Calculated properties

A (0001) slab of niobium germanide (NbGe2) [No. 180] was studied in DFT (r2SCAN), where its surface energy per unit area equals 1.86 J m-2.
Within DFT (r2SCAN), the (0001) surface of Sc6SbO12 [R-3] is found to have a surface energy per unit area of 0.88 J m-2.
A (001) slab of cobalt silicide (Co9Si) [No. 74] was studied in DFT (r2SCAN), where its surface energy per unit area equals 1.82 J m-2.
Within DFT (r2SCAN), a (111) slab of Zn4SnGe4As6Te [No. 216] is found to have a surface energy per unit area of 0.60 J m-2.